DFT results

- a single Mn adatom on W(211): PBEsol d(ad–W), shortest, most stable site 2.48 Å, height above the topmost atom of the clean surface at the most stable adsorption site 1.13 Å, QTAIM (Bader) charge at the minimum-energy site 0.13 e, adatom local spin magnetic moment, magnitude, by Hirshfeld analysis at the energetically most favourable site 3.41 Bohr magnetons
- a single N adatom on monolayer WS2: r²SCAN+rVV10 (remark: the adatom is metastable, as it's lower once it enters or rearranges the surface) d(ad–W), shortest, most stable site 1.96 Å, height above the topmost atom of the clean surface at the most stable adsorption site -1.57 Å, QTAIM (Bader) charge at the minimum-energy site -1.09 e, adatom local spin magnetic moment, magnitude, by Hirshfeld analysis at the energetically most favourable site 0.51 Bohr magnetons